DFT results

| Compound | Symmetry | Theory | Result |
|---|---|---|---|
| SrYAuTe2Se | #63 | r²SCAN+rVV10 | electron effective mass m_e* along the a direction 0.40 m_0; conduction-band effective mass along c 0.98 m_0; electron effective mass along the b axis 1.4 m_0 |
| Ca2PdPt2 | #71 | DFT-r2SCAN | partial DOS of Ca 3d states at E_F per eV and Ca atom 0.16; partial DOS of Pd 4d states at E_F per eV and Pd atom 0.37; partial DOS of Pt 5d states at E_F per eV and Pt atom 0.31 |
| Sc7C5 | C2/m | DFT-r2SCAN | absorptive part of the interband relative permittivity at 3 eV 11; absorptive part of the interband relative permittivity at 5 eV 7.5 |
| NiIrSn2 | #164 | DFT-r2SCAN | unscreened Drude ħω_p 6.66 eV; minimum Drude plasma frequency over polarization directions 5.14 eV; lowest plasmon energy 16.26 eV; plasmonic FOM (−Re ε/Im ε) at 633 nm 0.57; solar-weighted absorptance of an optically thick sample 38 %; T_lum (film thickness 10 nm) 35 % |
| La6Bi5Se | C2/m | r²SCAN+rVV10 | mean atomic volume 35.0 A^3/atom |
| GdAt2Cl | #12 | r²SCAN+rVV10 | normalized first moment of the occupied Cl 3p projected density of states about the VBM -3.41 eV |
| Y5Ge2O12 | #12 | DFT-r2SCAN | resistivity × MFP, worst axis 102 ×10⁻¹⁶ Ω m²; degree of spin polarization of the current -100 % |
| Li2PbSnI6 | #146 | r²SCAN+rVV10 | formation enthalpy -0.90 eV atom⁻¹ |